trigonal Cu₂GaO₄Sc (space group #164) | PBEsol0 | calculated VBM–CBM gap 3.2 eV
tetragonal GaO₄SrY (space group #107), P = 8 GPa | HSE06@PBE (remark: doubtful: the pseudopotential, basis or grid may have caused an error) | calculated VBM–CBM gap 5.5 eV
rhombohedral Ge₇Si₄Sn₃ (space group #160) | PW91 | calculated VBM–CBM gap 0.0 eV
monoclinic Au₇Cu₃ (space group #5), (100)-plane biaxial strain: +3% | r²SCAN | calculated VBM–CBM gap 0.0 eV
rhombohedral BiCu₃S₃ (space group #148) | PBE+D3 | calculated VBM–CBM gap 0.7 eV; vs measured: BiCu3S3 (P212121): optical gap = 1.4 eV (direct forbidden Tauc fit, optical absorption)
orthorhombic perovskite potassium metaniobate | r²SCAN | calculated VBM–CBM gap 2.4 eV
γ-copper monobromide | PBEsol+D3(BJ) | calculated VBM–CBM gap 0.5 eV; vs measured: band gap = 2.94 eV (298 K)
orthorhombic O₄SnV (space group #65), P = 3 GPa | r²SCAN+rVV10 | calculated VBM–CBM gap 0.6 eV